20 nm of silicon doped with phosphorus to 1×10²¹ cm⁻³ over a background boron concentration of 5×10¹⁸ cm⁻³ following a 0.001 s anneal at 1180 °C
functional: our DFT code (PBEsol)
Rsh: 244 Ω/sq
surface concentration of electrically active dopant: 35.4 10¹⁹ cm⁻³

Si:P (32 nm, 2×10²⁰ cm⁻³) on Si:Ga (3×10¹⁸ cm⁻³) annealed for 0.05 s at 1150 °C
functional: VASP (LDA)
Rsh: 197 Ω/sq
surface concentration of electrically active dopant: 19.4 10¹⁹ cm⁻³